Computed values

1. InMg<sub>2</sub>NaSe<sub>4</sub> (No. 121), (100) face, film thickness 12.5 Å: hybrid DFT (HSE06) calculated smallest direct gap 2.165 eV
2. Ga<sub>3</sub>NbTi<sub>4</sub> (No. 140), (101) face, film thickness 9.0 Å: hybrid DFT (HSE06) calculated band gap 0.0 eV